Calculated properties

spinel GeCu2O4 (space group I4_1/amd, no. 141), substitutional cobalt impurity at the copper site, substitution level 1/8 by TPSSh (remark: not the ground state) => total spin moment per cell 10 μ_B, largest atomic spin magnetic moment 2.654 μ_B
La1 N4 Nb1 Sr2 (space group Pmn2_1, no. 31), neutral lanthanum self-interstitial, 32 atoms/cell by r²SCAN (remark: doubtful) => total spin moment per cell 2.984 μ_B